Simulation summary

In2Sn2BiSb (P-4m2) by PET-OMAD-S (machine-learned potential) (remark: doubtful: the cell and its end members may not have kept one structure) → energy of mixing from InSnBi and InSnSb in the F-43m structure -4.371 meV/atom
GeO8Zr3 (No. 215), in the Zr3SnO8 lattice by HSE06 hybrid DFT → calculated smallest direct gap 5.558 eV
ordered Sr0.8Ca0.2Te (No. 139) by HSE06 hybrid DFT → formation energy -1.9 eV per atom
CoNiRu4 (No. 123) by MACE-MPA-0 (machine-learned potential) → shear modulus (Hill average) 143.1 GPa, Young's modulus (Hill average) 360.5 GPa, elastic constant C11 463.1 GPa, elastic constant C12 103.3 GPa, elastic constant C13 184.1 GPa, elastic constant C33 380.5 GPa
As2Bi4S3Se (No. 8) by DFT (PBEsol) → volume 25 Å³ per atom
V3Ag (Cmmm) by HSE06 hybrid DFT (remark: doubtful: it includes the strain energy of another functional's geometry) → formation energy 0.1 eV per atom
Fe2Co3Si (P-3m1) by SevenNet-l3i5 (machine-learned potential) → shear modulus (Hill average) 73.17 GPa, Young's modulus (Hill average) 201.0 GPa, elastic constant C11 433.5 GPa, elastic constant C12 203.2 GPa, elastic constant C13 181.6 GPa, elastic constant C33 390.8 GPa
Al4As2NP (No. 160) by HSE12s → transverse speed of sound in a polycrystal 2.941 km/s, elastic Debye temperature 370.7 K
SbTeY2 (No. 166) by DFT (PBEsol) → resistivity times mean free path, ρλ (mean over directions) 17.98 10⁻¹⁶ Ω m², resistivity times mean free path, ρλ (in the basal plane) 17.71 10⁻¹⁶ Ω m², resistivity times mean free path, ρλ (along c) 18.55 10⁻¹⁶ Ω m², Poisson's ratio (Hill average) 0.267, longitudinal speed of sound in a polycrystal 4.282 km/s, transverse speed of sound in a polycrystal 2.415 km/s
AlO4Zn3 (No. 121) by r2SCAN meta-GGA → density 5.064 g/cm³, mean distance to the nearest neighbour 1.885 Å, lattice constant a 4.561 Å, lattice constant c 9.053 Å, mean distance from the Al site to its 4 nearest neighbours 1.794 Å
AgCuGaSc (No. 216) by SevenNet-l3i5 (machine-learned potential) → bulk modulus 97 GPa
H6PdSr (No. 166) by TPSS → calculated band gap 2.1 eV
BeZn2STe2 (P63mc), -3% biaxial strain in the (11-20) plane by PET-OMAD-S (machine-learned potential) → lowest optical phonon at the zone centre (negative if imaginary) 24.84 cm⁻¹
Hf2Se3TaTe3 (No. 156) by r2SCAN meta-GGA (remark: doubtful: it includes the strain energy of another functional's geometry) → formation energy -1.0 eV per atom
AlAs4B3 (No. 160) by GFN1-xTB (tight binding) → volume 15 Å³ per atom
S2SeTe2Zn5 (No. 160) by DFT-LDA (remark: doubtful: it includes the strain energy of another functional's geometry) → formation energy -0.6 eV per atom
Au2CsK2RbSb2 (No. 6), -1.5% (001) biaxial strain by PBE0 → calculated smallest direct gap 2.239 eV
I2O2Pb2Sr (No. 12), +1% (001) biaxial strain by r2SCAN+rVV10 → lowest optical phonon at the zone centre (negative if imaginary) 39.13 cm⁻¹
ordered BeSe0.25Te0.75 (No. 115), external pressure of 2 GPa by DFT (PBEsol) → lowest optical phonon at the zone centre (negative if imaginary) 76.12 cm⁻¹, mean lattice thermal conductivity at 300 K 50.59 W/(m K), lattice thermal conductivity across the c axis at 300 K 55.23 W/(m K), lattice thermal conductivity along the c axis at 300 K 41.29 W/(m K), mean lattice thermal conductivity at 300 K with a single isotope of each element 76.28 W/(m K)
HfO4Sr2 (No. 55) by RS-DDH+SOC → calculated smallest direct gap 5.884 eV
Sn4AsIBr4 (Cm) by DFT (PBEsol) → formation energy -0.6 eV per atom
B2 AlPd, +3.38% shear, axes [110] and [001] by AM05 → density of states within about 0.2 eV of the Fermi level 0.315 states/eV per atom, mean Fermi velocity 10.34 10⁵ m/s, energy relative to the unstrained cell 4.858 meV/atom, shear stress 3.359 GPa
CsK2Tl2H5 (C2/m) by r2SCAN meta-GGA → lowest optical phonon at the zone centre (negative if imaginary) -253.2 cm⁻¹
Al5Rh2Ru3 (No. 10) by r2SCAN meta-GGA → phonon-limited resistivity at 300 K 8 μΩ cm